PBEsol predicts that La3MgO in Pm-3m (remark: without LO-TO splitting) has a maximum zone-center phonon frequency (no LO-TO splitting) of 342 1/cm.